SrGa$_2$S$_2$Se$_2$ [No. 66] by r2SCAN+rVV10 → directional harmonic mean hole mass ⟨1/m$_h$*⟩⁻¹ 0.751 mₑ